Computed values

r²SCAN+rVV10 predicts that the reaction Si-C + H2S → Si-SH + H-C of one molecule with one Si-C bond in a-SiOCN containing 11 at.% H (Si40O40N18C10H14 cell) (at one 1.98 Å bond picked for a low transition state and for a low product, with the attacked Si bonded to 2 O, 1 N and 1 C, and the leaving C to 2 H and 2 Si at angles of 97°, 109° and 140° to the bond) (remark: barely checked against measurements; the glass is a bond-switching model; probably about 0.2 eV too low, to judge by coupled cluster on molecules; includes a lasting rearrangement of the glass) has a transition-state energy (relative to the free gas and the empty glass) of 1.19 eV. ωB97M-V/SMD//B3LYP-D4 with no outer waters gives the aqueous conversion of [NiF4(H2O)2]⁻ (octahedral, doublet) to [NiF4(H2O)]⁻ (square pyramidal, doublet) (balanced by liquid water) (remark: not checked against measurements) a standard Gibbs energy change at 25 °C of 14.4 kJ/mol. PBEsol gives the band of the rock of CH3 bonded to C (mixed with the twist of CH2 bonded to C and Ir; the 3rd highest in wavenumber of 3 such; one mode per cell) at the reacting site after the step ZnEt* → Zn* + Et* (earlier: ZnEt2 dissociates at its bond to Et) on adsorbate-free Ir(111) (1.0 nm² cell) (remark: not checked against measurements; the product may have lower forms) an infrared intensity (per cell, field normal to the surface) of 0.0 km/mol. r²SCAN+rVV10 predicts that the band of the symmetric C-H stretch of CH3 bonded to Si (3 modes per cell) at the reacting site before the step O-SiMe3* + GaMe3 → O-GaMe2* + SiMe4 (earlier: SiMe3(NMe2) binds at O-H and loses NMe2 as HNMe2) on α-cristobalite SiO2(101) slab bearing 4.9 single silanols (≡Si-OH) per square nanometer of surface (1.6 nm² cell) (remark: not checked against measurements) has an infrared intensity (per cell, field normal to the surface) of 2.2 km/mol. HISS predicts that the H interstitial near the amorphous Al2O3/bixbyite In2O3(001) interface (2.6 Å into the bixbyite In2O3 from interface 2, bonded to 1 O at charge +1, bonded to 1 In at charge -1) (remark: one site in one model; the same calculation in HSE06 missed its lab check) has an effective correlation energy U (charge 0) of -3.44 eV. harmonic transition-state theory on optB88-vdW//rev-vdW-DF2 gives the reaction ZrF4* + AlH2* → AlH2F* + ZrF3* on Al-terminated D023-ZrAl3(110) (remark: the same calculation in rev-vdW-DF2 missed its lab check on barriers) a log10 of the forward rate constant in s⁻¹ (200 °C, per site at unit coverages) of 5.2, a log10 of the forward rate constant in s⁻¹ (300 °C, per site at unit coverages) of 6.6, a log10 of the forward rate constant in s⁻¹ (400 °C, per site at unit coverages) of 7.6 and a log10 of the backward rate constant in s⁻¹ (300 °C, per site at unit coverages) of 10.4. r²SCAN on HSE06 geometries predicts that a substitutional Te impurity at the O site in monoclinic gallium oxide (charge +1, spin 1/2, on the O site with 3 Ga at a mean 1.91 Å, about Cs symmetry, nucleus: Ga with 6 O at 1.94 to 2.10 Å, 4.37 Å from the atom with the most spin, mean of 2 alike) (remark: this charge is never the stable one) has a quadrupole coupling eQVzz/h of ⁶⁹Ga of 11.1 MHz and a net spin on the atom (in its Voronoi cell) of 0.004 electrons. TASK on r²SCAN geometries gives rutile GeO2:W (P42/mnm) with W_Ge on 2.08% of Ge sites, 7.5×10²⁰ cm⁻³ (periodic array of neutral dopants, at the undoped r2SCAN lattice, site symmetry mmm, no spin-orbit coupling) (remark: not checked against measurements; another form is close in energy, and other methods may prefer it) a mean energy of the second-lowest minority-spin W d level in the conduction band (above the valence band edge) of 5.55 eV, a bottom of the second-lowest minority-spin W d level in the conduction band (above the valence band edge) of 5.43 eV, a top of the second-lowest minority-spin W d level in the conduction band (above the valence band edge) of 5.80 eV, a filling of the second-lowest minority-spin W d level in the conduction band of 0.0 % and a share on W of the second-lowest minority-spin W d level in the conduction band of 64 %. r²SCAN predicts that a P vacancy with added H near the interface of pseudomorphic In0.5Ga0.5As on InP(001) (2.3 Å into the InP from interface 1) (remark: one site in one model; one charge is only metastable; the same calculation in HSE06 missed its lab check) has a transition level above valence band of In0.5Ga0.5As (+2/+1) of 0.25 eV, a transition level above valence band of In0.5Ga0.5As (+1/0) of -0.21 eV, a transition level above valence band of In0.5Ga0.5As (0/-1) of 0.75 eV, a transition level above valence band of In0.5Ga0.5As (0/-2) of 0.73 eV and a transition level above valence band of In0.5Ga0.5As (-1/-2) of 0.71 eV. HSE06 predicts that a substitutional Ti impurity at the Mg site neighboring a substitutional Na impurity at the Mg site in magnesium oxide (MgO) (charge 0, spin 1/2, about Cs symmetry) has a net spin on all the Mg atoms of 0.01 electrons, a net spin on all the Na atoms of 0.00 electrons, a net spin on all the O atoms of 0.10 electrons and a net spin on all the Ti atoms of 0.89 electrons. r²SCAN + one-dimensional multiphonon theory with HSE06 coupling predicts that a substitutional Zr impurity at the Y site in bixbyite yttrium oxide (on the Y site with 6 O neighbours at a mean 2.28 Å, net spin 0 μB at charge +1 and 1 μB at charge 0, in a metastable form at charge +1) (remark: from an extrapolated curve; such values missed their lab check badly, and real capture can be far faster) has a direct multiphonon capture cross-section at 300 K (electron capture at charge +1) of 1.1e-14 cm². rev-vdW-DF2 predicts that the decomposition of adsorbed CH2C into adsorbed CH2 and adsorbed C on Al/Cu-terminated θ-CuAl2(101) has a C-C distance in the transition state (breaking bond) of 2.44 Å, a magnitude of the transition state's imaginary frequency (rigid slab) of 366 cm-1, a net Bader charge on the adsorbate in the transition state of -3.02 e and a zero-point correction to the forward barrier of -0.11 eV. r²SCAN+rVV10 gives an In atom (bonded to 3 N, and to O of the surface) of intact adsorbed In(NMe2)3 on hydroxylated (0001) surface of α-Al2O3 with a bridging OH density of 15.3 nm⁻² (coverage 0.73 per nm²) a shortest bond length In-N of 2.11 Å, a longest bond length In-N of 2.14 Å, a bond length In-O (to the surface) of 2.20 Å and a height above the adsorbate-free surface's top heavy atom of 2.2 Å. RPBE//rev-vdW-DF2 predicts that *NH3 + *O → *NH2 + *OH over Si-terminated HfSi(210) (cell axes b < c < a) (remark: not checked against measurements) has a reaction energy (each species adsorbed separately) of 0.92 eV. RPBE//r²SCAN+rVV10 gives the reaction Bi (adatom) + Si (top layer) → Bi (top layer) + Si (adatom) (an adatom's exchange into the top layer) on clean Si(001)-2×1 (2.36 nm² cell) (remark: not checked against measurements) a reaction energy of 0.08 eV. r²SCAN on HSE06 geometries predicts that a substitutional P impurity at the N site neighboring a substitutional Mg impurity at the Ga site in gallium nitride (GaN) (charge 0, spin 1/2, about C3v symmetry, nucleus: Ga with 4 N at 1.91 to 1.96 Å, 3.74 Å from the atom with the most spin, mean of 6 alike) has a quadrupole coupling eQVzz/h of ⁶⁹Ga of -10.8 MHz and a net spin on the atom (in its Voronoi cell) of -0.001 electrons. HSE06 ΔSCF predicts that an O atom (bonded to 1 H at 0.97 Å and 2 In at 2.09 to 2.13 Å; bonded to the added H; 0.9 Å into the amorphous InGaZnO4 from the interface) at a Ga vacancy with added 2 H (charge +1; 2.1 Å into the amorphous InGaZnO4 from the interface) in a stack of amorphous SiO2 on amorphous InGaZnO4 (remark: atoms' shifts narrowly missed their lab check; one small model of the interface; includes a wider rearrangement of the stack; an unsure alignment; atoms move off their sites) has a core-level O 1s binding-energy shift (relative to the mean line inside the amorphous InGaZnO4 without the defect) of 1.45 eV. CCSD(T)//ωB97X-D3(BJ) predicts that the gas-phase dissociative electron attachment e⁻ + SnEt2Cl → SnEt2 + Cl⁻ (remark: not checked against measurements) has a thermochemical threshold energy at 0 K of -0.51 eV. r²SCAN on HSE06 geometries gives a substitutional Te atom neighboring a substitutional Au atom in silicon (Si) (charge +1, spin 1, about C3v symmetry, nucleus: Si with 4 Si at 2.32 to 2.36 Å, 3.69 Å from the atom with the most spin, mean of 3 alike) (remark: the ground state is unsure; the isotropic part lacks core polarization) an isotropic ²⁹Si hyperfine coupling a of 1.99 MHz and an axial ²⁹Si hyperfine coupling b (A∥ = a + 2b) of -0.52 MHz. r²SCAN gives crystalline Si3Ge (P-4m2) with 3.8×10²⁰ cm⁻³ of B impurities at 1.04% Si-site occupancy (ordered alloy, periodic array of neutral dopants, site beside 4 Si, at the undoped r2SCAN lattice, site symmetry -42m) (remark: not checked against measurements; another form is close in energy, and other methods may prefer it) a change from spin-orbit coupling in the Fermi level's depth in the band (undoped host with as many holes in rigid bands) of 0.036 eV. TASK gives C_O + H near the interface of amorphous HfO2 on amorphous InGaZnO4 (3.1 Å into the amorphous InGaZnO4 from interface 1) (remark: one site in one model; one charge is only metastable; the glass itself may hold the carrier; the passivant doesn't stay bonded at the defect; includes a wider rearrangement of the stack; an unsure charge correction; its depth differs with its charge; the same calculation in HSE06 missed its lab check) a transition level above valence band of amorphous InGaZnO4 (+7/+3) of 2.52 eV and a transition level above valence band of amorphous InGaZnO4 (+5/+4) of 2.65 eV. rev-vdW-DF2 gives the band of the O-H stretch of OH bonded to Ga (the higher in wavenumber of 2 such; one mode per cell) at the reacting site after the step O-H* + SiMe3(NMe2) → O-SiMe3* + HNMe2 on GaAs(110) surface with each top-layer Ga capped by one OH and each top-layer As by one H (1.4 nm² cell) (remark: the product may have lower forms) a harmonic wavenumber of 3654 cm-1. r²SCAN+rVV10//rev-vdW-DF2 predicts that the elementary step AlCl3* → AlCl2* + Cl* on the Al-terminated (110) surface of Al3Ti at a preadsorbed Al coverage of 17.1 nm⁻² (1.4 nm² cell) (remark: the same calculation in rev-vdW-DF2 missed its lab check on clean surfaces' barriers) has an energy of the transition state relative to the gas-phase reactant of -1.10 eV and an energy of the transition state less that on the clean surface, both relative to the gas of 0.75 eV. rev-vdW-DF2 predicts that a single Ir adatom on Ge(100)-(2×1), with one H on each dimer atom (including any reaction with the surface) (remark: the same calculation in r2SCAN+rVV10 missed its lab check; it reacts with the surface, and a lower structure may well be missing) has a binding energy against the free atom (positive if bound) of 6.24 eV. r²SCAN+rVV10 predicts that the reaction Si-O + H2S → Si-SH + H-O of one molecule with one Si-O bond in HfSiO4 glass (at one 1.61 Å bond picked for a low transition state and for a low product, with the attacked Si bonded to 4 O, and the leaving O to 1 Si and 1 Hf at an angle of 137° to the bond) (remark: a learned potential made the glass; other bonds change too) has a zero-point correction to the energy of the molecule beside the bond before it reacts (relative to the free gas and the empty glass) of 0.09 eV. HSE06 predicts that V_P near the Al2O3/InP(001) interface with In termination (1.9 Å into the InP from interface 2, the lower cation-terminated (001) face of InP against Al2O3, at a site bonded to 4 In) (remark: one site in one model; the defect moves or rebonds away from this site; includes a wider rearrangement of the stack; this method missed its lab check) has a transition level above valence band of InP (+3/+1) of 1.04 eV, a transition level below conduction band of InP (+3/+1) of 0.28 eV, a transition level above valence band of amorphous Al2O3 (+3/+1) of 2.34 eV and a transition level below conduction band of amorphous Al2O3 (+3/+1) of 3.10 eV. harmonic transition-state theory on RPBE//rev-vdW-DF2 gives Rh(acac)3(ads) → Rh(acac)2(ads) + acac(ads) on NH-precovered Rh(211) (5.6 NH/nm²) (1.78 nm² cell, acac: acetylacetonate) (remark: DFT didn't follow the whole path; may be too fast, as any rise to the separated fragments isn't counted; the reactant is unbound in this method, so this means little) a log10 of the forward rate constant in s⁻¹ (200 °C) of -16.6, a log10 of the forward rate constant in s⁻¹ (300 °C) of -11.7 and a log10 of the forward rate constant in s⁻¹ (400 °C) of -8.2. RPBE//rev-vdW-DF2 gives the decomposition of surface-bound Al(CH3)3F to surface-bound Al(CH3)3 and fluorine adatom on Pt(111) (remark: a bond is so stretched that an adsorbate may be little more than its pieces) an activation barrier from the adsorbed reactant of 1.55 eV. PBEsol gives diffusion of the O self-interstitial along the (110) twin boundary in monoclinic HfO2 (charge -2) (remark: the same calculation in r2SCAN missed its lab check; no finite-size charge correction) a migration barrier (along [001]) of 0.43 eV, a migration barrier (in the plane, perpendicular to [001]) of 0.90 eV and a migration barrier in the easiest direction minus the bulk's of 0.21 eV. r²SCAN with HSE06 band edges gives an Ag interstitial in ordered Ga0.25Al0.75P [P-43m] (an ordered alloy) (remark: a lower state may be missing) a highest stable charge of 1 e and a lowest stable charge of -1 e. LC-ωPBE gives a Si dangling bond backed by two O and one Ge near the interface of SiO2 on the (001) face of Ge (1.1 Å into the amorphous SiO2 from interface 2, total charge 0, reaction: Si• + H2 → Si-H + H) (remark: one path at one site in one model; the dangling bond's spin starts on another atom; the bonds that change differ from those named; the released atom ends up bonded, not free; the same calculation in HSE06 missed its lab check) a forward barrier of 1.30 eV, a reverse barrier of 1.47 eV and a reaction energy (final less initial state) of -0.17 eV. PBEsol ΔSCF on r²SCAN+rVV10 geometries gives an N atom (bonded to 2 C and Si, and to Si of the surface) of intact adsorbed SiH2(NEt2)2 on bare NiSi(010), in the setting Pnma, whose b is the shortest axis (coverage 0.44 per nm²) (remark: not checked against measurements; the thin slab distorts; the surface is metastable, as it has a lower form) a core-level N 1s binding-energy shift (relative to N bonded to 2 C and Si in gaseous SiH2(NEt2)2, after adding the adsorbate-free surface's work function) of 0.77 eV.